Simulation summary

| Compound | Symmetry | Method | Largest atom-resolved magnetic moment [μB] | Magnetization [T] | Unsigned degree of spin polarisation at E_F [%] | Energy change from FM to the most stable non-FM ordering [meV per magnetic atom] | measured |
|---|---|---|---|---|---|---|---|
| MnF3 (manganese(III) fluoride) | No. 127 | r2SCAN+U | 3.47 | 0.83 | 100 | 47 | MnF3 (monoclinic, C2/c): ordered moment 4 μB (for Mn, 4.2 K) |